Simulation summary

| compound | symmetry | case | theory | remark | result |
|---|---|---|---|---|---|
| Pt4ZrS7Se3 | P3m1, No. 156 | - | r²SCAN+rVV10 | - | unit-cell edge length a 3.620 Å; lattice constant c 26.56 Å; crystal density 7.346 g/cm^3; mean NN distance 2.455 Å; min. S–1NN distance 2.403 Å; largest S–ligand distance in the first coordination shell 2.548 Å |
| Sc4SnAsTe2 | P2/m | on the lattice of Sc4GeAsTe2 | HSE06 | - | bulk modulus B0 87 GPa |
| Sc3LaSe6 | Imm2, No. 44 | - | PBEsol | - | mh* (harmonic average over directions) 0.434 m_e |
| AgPS | Pnma, No. 62 | - | PET-OMat-S (machine-learned potential) | - | formation energy from the elements -0.1 eV per atom |
| bulk Janus 2H-MoSSe | - | - | SCAN+rVV10 | - | formation energy from the elements -0.6 eV per atom |
| Ba2Ag4InGe3 | P-4m2 | on the lattice of Ba2Ag4InSn3 | HSE03 | - | density of states N(E) averaged over approximately EF ± 0.2 eV 0.500 states/eV per atom |
| LaPtInO6 | P312 | - | MACE-MPA-0 (machine-learned potential) | without LO-TO splitting | maximum zone-center phonon frequency (no LO-TO splitting) 601 cm-1 |
| C6H16O14 | P-1 | -1% biaxial strain in the (001) plane | HSE06+D3(BJ) | - | CBM effective mass 0.67 m_e |